First-principles data

Task: estimate the r2SCAN+D3(BJ) result for Ga₃Ca₂Si [Cm].
Answer: enthalpy of formation -0.52 eV per atom

Q: What does HSE06 hybrid DFT give for BaScAl [P4/nmm]?
A: The enthalpy of formation is -0.23 eV per atom.

Task: estimate the r2SCAN meta-GGA result for ZnPdZrMg [F4̄3m].
Answer: enthalpy of formation -0.51 eV per atom

Task: estimate the DFT-LDA result for Zn₂AgAu₂Ca [P3̄m1].
Answer: enthalpy of formation -0.42 eV per atom

Q: What does DFT-LDA give for ZnLiSBr [P3m1]?
A: The enthalpy of formation is -1.29 eV per atom.

Task: estimate the DFT (PBEsol) result for Hf₂OSe [P6₃/mmc].
Answer: enthalpy of formation -1.58 eV per atom

Q: What does DFT (PBEsol) give for Al₄NPAs₂ [Pm]?
A: The enthalpy of formation is -0.54 eV per atom.

Task: estimate the DFT (PBEsol) result for CdMg₃Au₂Pd₆ [I4mm].
Answer: enthalpy of formation -0.48 eV per atom

Task: estimate the DFT (PBEsol) result for CdCaRb₂F₆ [Fm3̄m].
Answer: enthalpy of formation -2.95 eV per atom

Task: estimate the rVV10 result for HfPtS3Se [Cm] (remark: doubtful: it relaxed to a cell whose proportions differ from the given one's by over 8%).
Answer: enthalpy of formation -1.04 eV per atom

Q: What does MS1 give for Al₄InP₃As₂ [I4̄m2]?
A: The enthalpy of formation is -0.61 eV per atom.

Q: What does r2SCAN+rVV10 give for RbTlSiSe3 [P1]?
A: The enthalpy of formation is -0.85 eV per atom.

Q: What does MACE-MPA-0 (machine-learned potential) give for K2BiIO6 [Fm-3m]?
A: The enthalpy of formation is -1.25 eV per atom.

Q: What does r2SCAN meta-GGA give for RbMgInF4 [I4mm]?
A: The enthalpy of formation is -2.99 eV per atom.

Task: estimate the MACE-MPA-0 (machine-learned potential) result for Au₂ScYGe₂ [P3m1].
Answer: enthalpy of formation -0.78 eV per atom

Task: estimate the DFT-LDA result for Cs2RbAgF4 [Immm].
Answer: enthalpy of formation -2.38 eV per atom

Task: estimate the r2SCAN meta-GGA result for Tl2Ga2S3Se [R3m] (remark: doubtful: it includes the strain energy of another functional's geometry).
Answer: enthalpy of formation -0.45 eV per atom

Task: estimate the SevenNet-0 (machine-learned potential) result for Tl2PbI2Cl2 [Cm].
Answer: enthalpy of formation -0.98 eV per atom

Task: estimate the MACE-MPA-0 (machine-learned potential) result for MoSiC₂ [Pmn2₁].
Answer: enthalpy of formation 0.16 eV per atom

Q: What does SevenNet-0 (machine-learned potential) give for CaSiSeO₆ [P312]?
A: The enthalpy of formation is -1.96 eV per atom.

Q: What does DFT-LDA give for NiCu3 [Pmmm] (remark: doubtful: it includes the strain energy of another functional's geometry)?
A: The enthalpy of formation is 0.02 eV per atom.

Task: estimate the MACE-MPA-0 (machine-learned potential) result for SnZnPAs [R3m].
Answer: enthalpy of formation -0.17 eV per atom

Task: estimate the WC result for Zn₇MgSSe₇ [P3m1] (remark: doubtful: it includes the strain energy of another functional's geometry).
Answer: enthalpy of formation -0.68 eV per atom

Task: estimate the PET-OMAD-S+D3(BJ) (machine-learned potential) result for CdZn4SeTe4 [R3m].
Answer: enthalpy of formation -0.33 eV per atom